Calculated properties

When a film of WC(11-20) (P-6m2) on TiAl3(112) (I4/mmm) is calculated with r²SCAN+rVV10, the interface separation energy is 4.42 J m-2, the shortest distance across the interface is 2.08 Å and the work function of the film minus that of the substrate is 0.60 eV.